Simulation summary

Q: What does r2SCAN+rVV10 give for the Cd_Sc defect in tetragonal MgY2ScC [P4/mmm, tetragonal] (1 out of 6)?
A: The ΔE_sub is 1.04 eV.

Q: What does r²SCAN give for the Mn_Ir[0] defect in tetragonal BaMnIrAs2 [I-4m2, tetragonal] (pure-element reservoirs, 25-atom supercell) (remark: not the ground state)?
A: The ΔE_f is -0.31 eV.

Q: What does SOGGA give for the (110) surface of CoNiCuAl3 [P4mm] (6.1 Å film) (remark: doubtful)?
A: The largest on-site spin moment is 0.393 μ_B.

Task: estimate the r²SCAN result for orthorhombic ScPtGe [Pnma, orthorhombic].
Answer: average volume per atom 17.4 Å^3/atom

Q: What does PET-OMAD-S (machine-learned potential) give for tetragonal AgIn2AsSe2 (1 0 0) [I-4m2, tetragonal] (thickness t = 4.3 Å)?
A: The surface energy per unit area is 0.36 J m⁻².

Task: estimate the PBEsol result for the Sn_Ta defect in tetragonal TiTa2 [I4/mmm, tetragonal] (1 out of 18).
Answer: density of states within about 0.4 eV of the Fermi energy 1.413 states/eV per atom

Q: What does SevenNet-0 (machine-learned potential) give for hexagonal Nb4AlC2P (11-20) [P-6m2, hexagonal] (thickness t = 6.4 Å)?
A: The surface energy per unit area is 2.20 J m⁻².

Q: What does HSE06+D3 give for monoclinic InSbS [Pm, monoclinic]?
A: The lattice constant a is 6.555 Å, the lattice constant b is 3.978 Å, the unit-cell parameter c is 7.538 Å, the ρ_calc is 4.731 g cm⁻³, the mean distance to the closest neighbouring atom is 2.615 Å and the average bond length from S to its 3 closest atoms is 2.527 Å.

Task: estimate the PBEsol result for the H_i[0] defect in cubic CrMnFeGa [F-43m, cubic] (32 atoms per supercell).
Answer: density of states within about 0.4 eV of the Fermi energy 0.954 states/eV per atom

Task: estimate the PBEsol result for W substituting for Cr (8-fold site) in Mo4Cr3 [I4/mmm] (1 in 15).
Answer: density of states within about 0.4 eV of the Fermi energy 0.824 states/eV per atom

Task: estimate the r2SCAN+rVV10 result for tetragonal Ag2Al (1 1 0) [P4/nmm, tetragonal] (thickness t = 8.1 Å).
Answer: workfunction 4.39 eV

Q: What does PBEsol give for a (10-10) film of Y2Pt4InAl (about 8 Å thick)?
A: The workfunction is 3.93 eV.